{"compound": "amorphous Si₂N₂O (1.7 NH₂/nm², 3.4 OH/nm², 3.4 NH/nm²)", "system": "reaction O-H* + B2H6 → O-BH2* + BH3* + H2 (with further changes of bonds), simulation cell cross-section 1.18 nm²", "method": "HSE06-D3(BJ)//r²SCAN+rVV10", "remark": "not checked against measurements; its edge-sharing tetrahedra may be unusually reactive; one patch of a glass that a learned potential made; other bonds change too; the slab has a lower form", "reaction energy (from the separated reactants to the separated products) [eV]": -0.27}
{"compound": "Si(100)-(2×1) with H-Si-Si-H surface dimers (one H per dimer atom)", "system": "reaction Si-H* + HfI4 → Si-I* + HfHI3, A = 1.18 nm², P = 10 Pa", "method": "transition-state theory on ωB97M-V//r²SCAN+rVV10", "remark": "not checked against measurements", "Arrhenius activation energy of desorption of the gaseous product (250 °C) [eV]": 0.88, "log10 of the rate constant of desorption of the gaseous product in s⁻¹ (250 °C)": 9.8}
{"compound": "GaP", "system": "oxygen dopant on a phosphorus site, in the q = -1 charge state", "method": "GGA-PBEsol", "remark": "from a small supercell, whose images affect the defect strongly", "distance from O to Ga (the 4 nearest Ga) [Å]": 2.11, "stretching force constant between O and Ga (the 4 nearest Ga) [eV/Å²]": 2.4}
{"compound": "an isolated pair of neutral Nb and In atoms", "system": "lowest electronic state found, relative to the separate atoms", "method": "scalar-relativistic ωB97M-V", "remark": "not checked against measurements", "interaction energy (2.4 Å apart) [eV]": -0.833}
{"compound": "SiH2OH adsorbed on W(110)", "method": "rev-vdW-DF2", "net Bader charge on the adsorbate [e]": -0.49, "work function change on adsorption (one adsorbate per 1.14 nm²) [eV]": -0.15, "highest harmonic wavenumber of the adsorbate [cm-1]": 3718}
{"compound": "SiH₃SiHSiH₃ adsorbed on the Si-terminated (111) face of C54-type TiSi₂ after preadsorption of 8.8 Br atoms per nm²", "system": "cell cross-section 1.36 nm^2", "method": "r²SCAN+rVV10//rev-vdW-DF2", "remark": "the same calculation in rev-vdW-DF2 missed its lab check on clean surfaces; the surface itself rearranges; the layer rearranges into a higher form than its reference, and a lower one may exist; the layer has a lower arrangement that the search missed; the search may have missed a lower arrangement of the layer; may include a further rebuilding of the surface; the layer is metastable", "formation energy (against SiH4(g) and H2(g)) [eV]": 0.02, "change in adsorption energy from the clean surface (positive if weaker) [eV]": 0.69}
{"compound": "interstitial carbon near the 4H-SiC(11̄00)/SiO₂ interface", "system": "in amorphous SiO₂, 5.7 Å from interface 1, coordinated by 1 O and 1 Si in charge state +2 and by 1 O and 2 Si in charge state -2", "method": "HISS", "remark": "one site in one model; shallow levels aren't counted; includes a wider rearrangement of the stack", "stable charge with the Fermi level at the VBM of 4H-SiC [e]": 2, "stable charge with the Fermi level at the CBM of 4H-SiC [e]": 0.00}
{"compound": "an interstitial O2 molecule in amorphous In-Ga oxide (In:Ga = 1:1)", "method": "r2SCAN meta-GGA", "remark": "a learned potential made the glass; not checked against measurements, and a related check on crystals missed", "standard deviation over sites beside voids of the effective correlation energy U [eV]": 0.44}
{"compound": "amorphous MoO3 with 4.1 OH per nm² (a model of molybdenum's native oxide)", "system": "reaction C3H9OSi* + H2O → C3H10OSi + OH* at a full inhibitor layer of (dimethylamino)trimethylsilane (bound by SiMe3(NMe2) + H* → SiC3H9* + C2H7N; 2.7 per nm²), 1.46 nm² cell, gas at 10 Pa", "method": "transition-state theory on HSE06-D3(BJ)//r²SCAN+rVV10", "remark": "r2SCAN+rVV10 missed its lab check on layers' densities and losses; a higher saddle may lie on the way; one patch of a glass that a learned potential made; the loss may only thin the layer", "log10 of the net rate per site in s⁻¹, ignoring competing reactions (150 °C)": 0.5, "log10 of the net rate per site in s⁻¹, ignoring competing reactions (250 °C)": 0.5, "log10 of the net rate per site in s⁻¹, ignoring competing reactions (350 °C)": 0.6, "log10 of the net rate per site in s⁻¹, ignoring competing reactions (450 °C)": 0.6}
{"compound": "amorphous In-Zn-O with In:Zn = 5:1", "system": "O atom (neighbours Zn at 2.03 Å (which has 4 O), In at 2.15 Å (5 O), In at 2.28 Å (5 O), In at 2.32 Å (5 O); 2.6 Å from the defect) at an O vacancy (charge +2; the missing O was bonded to 4 In and 1 Zn; nearest metals Zn at 2.2 Å, In at 2.5 Å, In at 2.6 Å, In at 2.7 Å and In at 2.8 Å)", "method": "r2SCAN meta-GGA", "remark": "not checked against measurements; a learned potential made the glass; without the cell's charged background, about 0.2 eV higher per unit of positive charge; with the core hole its sign may differ", "initial-state O 1s binding-energy shift (relative to its element's mean in the defect-free film) [eV]": 0.49, "initial-state O 1s binding-energy shift (relative to the same atom without the defect) [eV]": 0.59}
{"compound": "gaseous Cr(PF3)", "system": "name: (trifluorophosphine)chromium", "method": "PBE0-D3(BJ)//ωB97X-D3(BJ)", "remark": "not checked against measurements", "vertical ionization energy [eV]": 6.31, "adiabatic ionization energy [eV]": 6.15, "vertical electron affinity [eV]": 0.24, "adiabatic electron affinity [eV]": 0.64, "anion vertical detachment energy [eV]": 0.75}
{"compound": "dehydrated a-SiO₂ (strained, exposed Si sites, 1.4 free OH nm⁻²)", "system": "C atom (in C5H13AlO; bonded to 3 H and Al; one of 2 alike) of reacted AlMe2(OiPr) (inserted into a surface Si-O bond), surface coverage 0.69 nm⁻²", "method": "PBEsol ΔSCF on r²SCAN+rVV10 geometries", "remark": "not checked against measurements; one small patch, and a learned potential made the glass; the surface is metastable, as it has a lower form; other products may be lower", "core-level C 1s binding-energy shift (relative to C bonded to 3 H and Al in gaseous AlMe2(OiPr)) [eV]": -0.66}